three-coordinate oxygen vacancy neighboring tantalum and aluminum in HfO2 at a relative chemical potential Δμ(O) of −3 eV by VASP (HSE06 single points, Freysoldt) (remark: Fermi level 2 eV below the conduction edge) → energy cost of forming the defect 3.92 eV